bare Mo(110), surface Mo atom (bonded to H and 10 Mo, and to Si of the adsorbate; level with the adsorbate-free surface's top heavy atom; one of 2 alike) beside intact adsorbed SiH3(NMe2), coverage 0.89 per nm² by PBEsol ΔSCF on r2SCAN+rVV10 geometries (remark: its lab check passed, but had no case like this; at best metastable, as a reacted form is lower) → E_B(Mo 3d5/2) (E_F = 0, calibrated to one experimental line) 227.63 eV, binding energy offset of the molybdenum 3d5/2 photoemission peak from the substrate's own peak -0.27 eV
H-covered Si(100)-p(2×1) with all dimers doubly occupied (one H per dimer Si), Mo atom (bonded to O and 4 Cl) of intact adsorbed MoOCl4, adsorbed at a surface density of 0.85 × 10¹⁴ per cm² by PBEsol ΔSCF on r2SCAN+rVV10 geometries (remark: its lab check passed, but had no case like this; partly dissociated, with a bond stretched by over 18%; its calibration, in a metal, may not carry over; at best metastable, as a reacted form is lower; a bond of the surface opens; less sure, as electrons probably drifted into a level that the hole pulls down; about the mean of a spin-split line; functionals disagree widely; less sure for a transition metal in a compound) → binding energy E_b of the molybdenum 3d5/2 level with respect to the vacuum level of the surface without adsorbates (calibrated to one measured line) 234.70 eV
SiO₂(101) (α-cristobalite, single SiOH: 4.9 nm⁻²), Mo atom (in Cl3HMoO2; bonded to 2 O and 3 Cl, and to O of the surface) of the adsorbed product of the step O-MoCl4* + H2O2 → O-MoCl3(OOH)* + HCl (earlier: MoCl5 binds at O-H and loses Cl as HCl), adsorbed at a surface density of 0.61 × 10¹⁴ per cm² by PBEsol ΔSCF on r2SCAN+rVV10 geometries (remark: its lab check passed, but had no case like this; its calibration, in a metal, may not carry over; the product may have lower forms; about the mean of a spin-split line; functionals disagree widely; less sure for a transition metal in a compound) → binding energy E_b of the molybdenum 3d5/2 level with respect to the vacuum level of the surface without adsorbates (calibrated to one measured line) 237.68 eV